| compound | space group | case | theory | remark | result |
|---|---|---|---|---|---|
| reaction HCOOH* → HCO* + OH* on Ru(0001) precovered with 1.3 dmpd per nm² | - | 1.59 nm² cell, dmpd: 2,4-dimethylpentadienyl | optB88-vdW//rev-vdW-DF2 | not checked against measurements; an adsorbed state may be short-lived | reaction energy with each species adsorbed separately -0.45 eV |
| CF2C(OH)CHC(CF3)OH adsorbed on Al/Cu-terminated η2-CuAl(001) (axes b < c < a) | - | - | detailed balance with unit sticking on rev-vdW-DF2 | this method missed its lab check on binding energies | log10 k_des (s⁻¹) at 200 °C -5.1; log10 k_des (s⁻¹) at 300 °C -0.7; log10 k_des (s⁻¹) at 400 °C 2.3 |
| F-43m InSb containing 9.0×10²⁰ cm⁻³ of Se_Sb defects (6.25% of Sb sites) | - | periodic doping, neutral charge state, lattice vectors held at pristine r2SCAN+rVV10 values, SOC off | TASK on r2SCAN geometries | the same calculation in HSE06 missed its lab check | computed energy gap change of the dopant-free host with an equal number of excess electrons in a homogeneous neutralizing background -0.018 eV |
| amorphous In-Zn-O with In:Zn = 1:2 | - | O atom (of a hydroxyl; neighbours Zn at 2.04 Å (which has 4 O), In at 2.16 Å (6 O), Zn at 2.20 Å (5 O); H at 0.974 Å; 0.97 Å from the defect) at interstitial H (charge +1; as a hydroxyl; nearest metals Zn at 2.4 Å, Zn at 2.5 Å, Zn at 2.5 Å, In at 2.6 Å and Zn at 2.6 Å) | HSE06 on r2SCAN geometries | such values missed their lab check; a learned potential made the glass | oxygen-17 quadrupolar coupling C_Q -5.60 MHz; electric-field-gradient (EFG) asymmetry η 0.32 |
| adsorbed CO on clean TaC(100) | - | undissociated, 0.78 molecules/nm² | RPBE | the same calculation in r2SCAN+rVV10 missed its lab check | electronic adsorption energy ΔE_ads, exothermic negative -0.83 eV |
| rutile TiO2 | - | defect pair of a titanium vacancy defect and a hydrogen interstitial, charge -3, Cs symmetry, local vibrational mode: the highest of 2, mainly a stretch of O-H | r2SCAN | the perfect host has unstable modes in r2SCAN | H→D isotope shift of the defect's harmonic vibrational frequency -981.9 cm⁻¹; harmonic isotopic frequency ratio ω_H/ω_D (D substituted for the H atom of the defect) 1.374; ¹⁶O → ¹⁸O isotope shift of the harmonic frequency for an O atom 0.97 Å from the defect H atom -11.6 cm⁻¹ |
| amorphous In-Ga-Zn oxide (In:Ga:Zn = 2:1:1) | - | In atom (neighbours O at 2.15, 2.15, 2.16, 2.27 and 2.32 Å; nearest metal Ga at 3.07 Å; 2.19 Å from the defect) with the most spin in its sphere at an O vacancy with one H 2.0 Å away (charge 0; as H on metal; the missing O was bonded to 2 In and 2 Zn; the metals nearest to the vacant site are In at 2.1 Å, In at 2.2 Å, Zn at 2.2 Å, Zn at 2.4 Å and Zn at 3.4 Å) | LAK on r2SCAN geometries | a learned potential made the glass; it may ionize in a larger cell; this form is never the stable one in HSE06 | s-orbital spin population in the atom's PAW sphere 0.072 electrons; p-electron spin moment of the atom within its PAW sphere 0.039 electrons; d spin density integrated over the atom's PAW sphere 0.007 electrons |
| bilayer of HfSSe (Se-Hf-S from the bottom) on SnS2 in AbC BaC stacking | - | anion positions in capital letters, lowest plane first, strained to remove the lattice mismatch | optB86b-vdW | not checked against measurements; sensitive to the choice of valence shells | stacking energy ΔE_stack relative to the AbC AcB registry -7.80 meV per unit cell; d_int (distance between the layers' facing atomic planes) 3.014 Å |
| bare Co(0001) | - | surface Co atom (bonded to 9 Co, and to 2 C of the adsorbate; 0.3 Å above the adsorbate-free surface's top heavy atom) beside the adsorbed product of the step W(CO)5* → W(CO)4* + CO* (earlier: W(CO)6 dissociates at its bond to CO), coverage 1.19 per nm² | r2SCAN ΔSCF on r2SCAN+rVV10 geometries | its lab check passed, but had no case like this; its calibration, in a metal, may not carry over; the product may have lower forms; about the mean of a spin-split line | Co 2p3/2 core-level binding energy relative to E_F (calibrated against one experimental peak) 778.65 eV |
| Ir(111) with fcc-site O at one-quarter-monolayer coverage in a (2×2) arrangement | - | band of the bend of CH bonded to two C and Ru (mixed with the skeletal bend at CH bonded to two C and Ru; the 6th highest in wavenumber of 6 such; 5 modes per cell) at the reacting site after the step RuCp2 → Ru(C5H5)* + C5H5*, computational cell 1.0 nm² in area | r2SCAN+rVV10 | such values missed their lab check in r2SCAN+rVV10; the product may have lower forms | lowest harmonic normal-mode frequency within the band 811 cm⁻¹; harmonic frequency ω of the band's highest-frequency mode 849 cm⁻¹ |
| rutile SnO2 | P42/mnm, tetragonal | defect pair of a zinc-for-tin substitution and a hydrogen interstitial, ground-state configuration in each charge state | HSE06 | not checked against measurements | relaxation volume ΔV_rel of the 0 charge state 4.0 Å³ |
| amorphous SiO2 between Mo(110) electrodes with 1.8 more O per nm² | - | Mo atom (bonded to 1 O at 2.38 Å, 1 B at 2.44 Å and 9 Mo at 2.61 to 3.19 Å; bonded to the added B; in the electrode's outer plane) at interstitial B (1.7 Å into the amorphous SiO2 from the electrode's outer plane) in a stack | r2SCAN | one small model of the interface; the stack has a lower, rebuilt form; includes a wider rearrangement of the stack | ground-state Bader charge of Mo 0.24 e |
| vacant Ga site near the interface of pseudomorphic Al0.5Ga0.5N on GaN(0001) | - | d = 1.0 Å from interface 1 into GaN, (0001) Ga-face of GaN abutting Al0.5Ga0.5N, NN: 4 N | HSE06 | one site in one model; this method missed its lab check | vertical charge transition level above the GaN VBM (charge 0 → -1) 1.85 eV; relaxation energy after the vertical transition from charge 0 to -1 0.48 eV; vertical charge transition level above the GaN VBM (charge -1 → 0) 0.85 eV; relaxation energy after the vertical transition from charge -1 to 0 0.52 eV; mass-weighted displacement ΔQ between charge states 0 and -1 1.7 amu^½ Å |
| densified non-crystalline SiO2 | - | reaction Si-O + H2 → Si-H + H-O of one molecule with one Si-O bond, single typical site: bond length 1.63 Å, Si under attack with 4 O neighbors, departing O with 2 Si neighbors and a bond angle of 131° | r2SCAN+rVV10 | the glass is a bond-switching model | zero-point energy correction to the pre-reaction complex energy (relative to the free gas and the empty glass) 0.11 eV; ΔZPE of reaction (vs. free molecule + bare glass) 0.25 eV |
| atomic Pt adsorbed on Si-terminated PtSi(011) (axes b < a < c) precovered with 5.1 Cl per nm² | - | slab area 1.58 × 10⁻¹⁴ cm² per cell | rev-vdW-DF2 | this method missed its lab check on clean surfaces; the surface itself rearranges | formation energy with respect to Pt(s) 0.96 eV; ΔΔE_ads vs. clean surface (positive = weaker binding) 0.45 eV |
| amorphous-phase Al3O3N | - | one N2 molecule, min.-energy site, 1 cell, d(center–nearest atom) = 2.11 Å in pristine glass, min. contact d(N···Al) = 2.33 Å | r2SCAN on r2SCAN+rVV10 geometries | not checked against measurements; a learned potential made the glass; for the intact gas, which may also react with the glass | dissolution energy (referenced to the free gas, negative if favorable) 2.61 eV |
| bare Cu(111) | - | reacted GaBr3 (split into BrGa (on Cu) and 2 × Br (on Cu)), coverage 1.14 per nm² | r2SCAN on r2SCAN+rVV10 geometries | other products may be lower | surface work function in the presence of the adsorbate 5.19 eV |
| 4H-SiC | P63mc | Y on Si's site, on the quasi-cubic site of Si, net spin 1 μB at charge 0 and 0 μB at charge -1 | HISS | from an extrapolated curve; such barriers missed their lab check, and real ones can be far lower | classical hole capture barrier at charge -1 from the configuration coordinate diagram 0.15 eV |
| 4H-SiC (P63mc) with Mg on 2.78% of the Si sites (1.3×10²¹ cm⁻³) | - | periodic array of neutral dopants, site beside 4 C (quasi-cubic), at the undoped r2SCAN lattice, site symmetry 3m, no spin-orbit coupling | LAK on r2SCAN geometries | not checked against measurements; another form is close in energy, and other methods may prefer it; one dopant per cell can't show mixed charge states | no. of free carriers per dopant (host conduction or valence band) 0.00 |
| transition state of the gas-phase reaction Hf(CH3O)(MeCp)2(CH3) + cyclo[OSiH2OSiH2OSiH2] → Hf(OSiH2OSiH2OSiH2CH3)(CH3O)(MeCp)2 | - | singlet path; second reactant: a molecular model of a siloxane ring of three Si; surface modeled: silica | ωB97X-D3(BJ) | - | Si-C distance (forming bond) 2.38 Å; Si–C Mayer bond order (forming bond) 0.44 |
| a Si dangling bond (backed by two N and one O) near the interface of Si2N2O on Si(001) | - | 3.4 Å into the amorphous Si2N2O from interface 2, total charge 0, reaction: Si• + HF → Si-F + H | HISS | one path at one site in one model; an end point may not be fully relaxed; not checked against measurements | reaction energy for infinitely separated reactants and products -0.09 eV |
| (Ba, Zr) co-substituted perovskite SrTiO3 (6 Ba on Sr sites and 6 Zr on Ti sites per 8 formula units) | - | one quasi-random realization, no residual stress | PBEsol | not checked against measurements | energy measured from the phase-separated perovskites 0.25 SrTiO3 + 0.75 BaZrO3 98.6 meV per formula unit |
| amorphous HfO2 on amorphous SiO2 | - | Si atom (bonded to 3 O at 1.67 to 1.71 Å; 2.2 Å from the defect's centre; 0.9 Å into the amorphous SiO2 from the interface) at an O vacancy with added 2 H (charge -2; 1.1 Å into the amorphous HfO2 from the interface) in a stack | PBEsol ΔSCF on HSE06 geometries | atoms' shifts narrowly missed their lab check; one small model of the interface; the frozen core made Si's shifts 12% too large in test molecules | core-level shift (CLS) of Si 2p from its mean binding energy inside the pristine (defect-free) amorphous SiO2 -2.12 eV; initial-state part of ΔE_B(Si 2p) w.r.t. the mean E_B of interior sites in amorphous SiO2 with the defect absent -1.29 eV; core-hole relaxation contribution to the Si 2p chemical shift vs. the defect-free a-SiO2 interior average -0.83 eV |
| monoclinic ZrO2(010) between TiN(001) electrodes with 5.5 more O per nm² | - | N atom (bonded to 1 N at 1.34 Å and 3 Ti at 2.03 to 2.08 Å; 2.5 Å from the defect's centre; 0.4 Å into the electrode from the electrode's outer plane) at interstitial F (2.4 Å into the electrode from the electrode's outer plane) in a stack | PBEsol ΔSCF on r2SCAN geometries | atoms' shifts narrowly missed their lab check; one small model of the interface; includes a wider rearrangement of the stack; atoms move off their sites | E_B(N 1s, with defect) − E_B(N 1s, same atom without defect) 0.73 eV; initial-state term of ΔE_B(N 1s) relative to the same atom in the defect-free model 0.45 eV; final-state component of the N 1s CLS vs. the same atom in the defect-free cell 0.28 eV |
| bilayer of GaSe-type GaInS2 (S-Ga-In-S from the bottom) on HfSe2 sliding from AbC AbbA to AbC BccB stacking | - | anion positions in capital letters, lowest plane first, strained to remove the lattice mismatch | LDA | not checked against measurements; the LDA lacks long-range dispersion | interlayer binding energy (in AbC AbbA stacking) 11.68 meV/Å² |
| w-AlN | - | defect pair of a carbon-for-nitrogen substitution and an aluminum vacancy defect, overall spin moment 1 μB when the defect charge is -1, 0 μB when it is -2 | r2SCAN | one charge is never the lowest (negative U) | mass-weighted displacement ΔQ between charge states -1 and -2 0.90 amu^½ Å; max. atomic displacement, -1/-2 0.10 Å |
| clean diamond(100)-(2×1) surface with symmetric dimers | - | surface C atom (bonded to 3 C, and to C of the adsorbate; 0.1 Å above the adsorbate-free surface's top heavy atom) beside reacted SiMe3Cl (split into C2H6ClSi (on C) and CH3 (on C)), surface coverage 0.99 nm⁻² | HSE06 ΔSCF on r2SCAN+rVV10 geometries | its lab check passed, but had no case like this; other products may be lower | E_B(C 1s) (adsorbate-free surface E_vac = 0, calibrated to one experimental line) 290.75 eV; C 1s relative binding energy (substrate line set to zero) -0.25 eV |
| O vacancy near the HfO2/SiO2/Si0.75Ge0.25(001) interface (Si0.75Ge0.25 strained to Si) | - | 2.5 Å deep in a-SiO2 from interface 1 (top (001) surface of Si0.75Ge0.25), 2-fold Si-coordinated site | HISS | one site in one model; one charge is only metastable; the same calculation in HSE06 missed its lab check | (+2/+1) charge transition level above the VBM of Si0.75Ge0.25 -0.11 eV; (+2/0) charge transition level above the VBM of Si0.75Ge0.25 -1.13 eV; (+1/0) charge transition level above the VBM of Si0.75Ge0.25 -2.15 eV |
| amorphous InGaZnO_x (In/Ga/Zn molar ratio 1/1/2) | - | Ga atom (bonded to 4 O; 3.04 Å from the defect) at interstitial H (charge -1; as a hydroxyl; nearest metals Zn at 2.4 Å, Zn at 2.5 Å, Zn at 2.5 Å, Ga at 2.5 Å and Zn at 2.9 Å) | LAK on r2SCAN geometries | such values missed their lab check; a learned potential made the glass; it may ionize in a larger cell; metals trap two of the electrons, and in HSE06 such forms are almost never as stable as charge +1 | C_Q(⁷¹Ga) 9.9 MHz |
| SiH2Cl2* on Ni/Si-terminated NiSi(111) bearing 1.9 pre-adsorbed 1-dimethylamino-2-propoxide (dmap) ligands per nm² | - | 1.54 nm² cell, dmap: 1-dimethylamino-2-propoxide | optB88-vdW//rev-vdW-DF2 | the same calculation in rev-vdW-DF2 missed its lab check on clean surfaces; an adsorbed state may be short-lived; only a state on top of the layer, and a chemisorbed one may have been missed; the layer has a lower arrangement that the search missed | adsorbate binding energy (negative = attractive) -0.44 eV |
| the reaction Co(CH3CH(CH2)CH3)(tmeda)Cl* + H* → Co(tmeda)Cl* + CH3CH(CH3)CH3* on Al/Co-terminated CoAl(110) | - | tmeda: tetramethylethylenediamine | rev-vdW-DF2 | the program warned about an electronic state; the barrier may be far too high, as the path may not begin at the reactant's lowest pose; the path may not begin at the reactant's pose | transition-state C–H distance for the bond being formed 1.76 Å; magnitude of the TS imaginary frequency with the slab atoms held fixed 310 cm⁻¹; E_ZPE(TS) − E_ZPE(IS) 0.01 eV |
| the gas-phase dissociation Mg(OH)(hfac)⁻ → Mg(hfac)⁻ + OH | - | hfac: hexafluoroacetylacetonato | ωB97M-V//ωB97X-D3(BJ) | not checked against measurements; a ground state's spin is unsure | dissociation energy (T = 0 K) 5.09 eV |